Compound & Case & Theory & Remark & Length of the shortest adsorbate-to-surface O-Ge bond [Å] & Maximum change in O–O bond length upon adsorption [Å] \\
\hline
O$_{3}$ on unterminated Ge(111)-(2×2) adatom/rest-atom surface & molecularly adsorbed at 0.60 per nm² & r2SCAN+rVV10 & at best metastable, as a reacted form is lower in r2SCAN+rVV10; a bond of the surface opens & 1.87 & 0.196 \\